DFT results

| crystal | symmetry | case | theory | result |
|---|---|---|---|---|
| KCr$_{5}$Se$_{8}$ | C2/m | neutral selenium self-interstitial, 28-atom host supercell | HSE03 | calculated maximum bandgap in the neighbourhood of the Fermi energy 0.409 eV; calculated occupied-unoccupied gap 0.409 eV; total magnetization of the cell 30 Bohr magnetons; largest on-site spin moment 3.231 Bohr magnetons |
| MoNi$_{5}$ | P-62m | tungsten-on-molybdenum substitution, site fraction 1/6 | r2SCAN+SOC | mean density of states in a window of roughly ±0.4 eV centred on E$_{F}$ 1.077 states/eV per atom |
| Si$_{3}$Ge$_{2}$Sn(100) slab | I-4m2 | d$_{slab}$ = 6.0 Å, hydrogen termination | DFT-PBEsol | surface formation energy with respect to the bulk and H$_{2}$ molecules 0.242 J/m² |
| In5N3As2 | R-3m | - | DFT-PBEsol | elastic stiffness c33 145.8 GPa; elastic stiffness c44 51.51 GPa; ν$_{VRH}$ 0.346; polycrystalline P-wave velocity 4.525 km s⁻¹; aggregate shear-wave velocity V$_{S}$ 2.196 km s⁻¹; Debye characteristic temperature from elastic data 289.6 K |